Calculated properties

| Formula | Space group | Functional | Result |
|---|---|---|---|
| Rb2Sc2SnS6 | C2/m | r²SCAN+rVV10 | electron mass (along a) 0.48 m_e; electron mass (along b) 0.50 m_e; electron mass (normal to the ab plane) 11 m_e |
| Rb3CeTb2S6 | C2/m | r²SCAN+rVV10 | electron mass (along b) 0.66 m_e; electron mass (at 6° from a) 0.67 m_e; electron mass (at 6° from the normal to the ab plane) 0.73 m_e |
| Tl5Te2Cl | I4/mcm | r²SCAN+rVV10 | electron mass (in the ab plane) 0.28 m_e; electron mass (along c) 0.24 m_e |
| K3Y(AsO4)2 | P-3m1 | r²SCAN | electron mass (in the ab plane) 0.48 m_e; electron mass (along c) 0.50 m_e |
| Rb4Dy3ScSe8 | R-3m | r²SCAN+rVV10 | electron mass (in the ab plane) 0.65 m_e; electron mass (along c) 0.95 m_e |
| C6H4N2S2 | P21/c | r²SCAN+rVV10 | electron mass (along b) 1.7 m_e; electron mass (at 3° from the normal to the bc plane) 7.0 m_e; electron mass (at 3° from c) 11 m_e |
| Ca2MnP2 | Ibam | r²SCAN | electron mass (along c) 0.47 m_e; electron mass (along b) 0.59 m_e; electron mass (along a) 1.6 m_e |
| orthorhombic MgSiN2 | - | r²SCAN | electron mass (along b) 0.36 m_e; electron mass (along c) 0.37 m_e; electron mass (along a) 0.38 m_e |
| MnSe | P4/nmm | r²SCAN+rVV10 | electron mass (in the ab plane) 1.3 m_e; electron mass (along c) 1.1 m_e |
| AlSiP | P3m1 | r²SCAN | electron mass (in the ab plane) 0.37 m_e; electron mass (along c) 0.34 m_e |
| C8H28Cu2N12O6S6 | P-1 | r²SCAN+rVV10 | electron mass (at 3° from a) 49 m_e |
| RbLiOs2O8 | C2/m | r²SCAN | electron mass (at 20° from a) 3.5 m_e; electron mass (at 20° from the normal to the ab plane) 6.7 m_e; electron mass (along b) 7.6 m_e |
| Ba3SrCa2Te6 | C2/m | r²SCAN+rVV10 | electron mass (at 25° from c) 0.37 m_e; electron mass (across that direction) 0.38 m_e |
| Rb4AuI2Cl | P2/m | r²SCAN+rVV10 | electron mass (along b) 0.40 m_e; electron mass (along a) 1.1 m_e; electron mass (normal to the ab plane) 7.5 m_e |
| PbHCl3 | P-1 | r²SCAN+rVV10 | electron mass (at 17° from b) 0.66 m_e; electron mass (at 17° from [101]) 1.5 m_e; electron mass (at 25° from [11−1]) 4.8 m_e |
| Cs3Ge2Cl7 | I4/mmm | r²SCAN+rVV10 | electron mass (in the ab plane) 0.21 m_e; electron mass (along c) 12 m_e |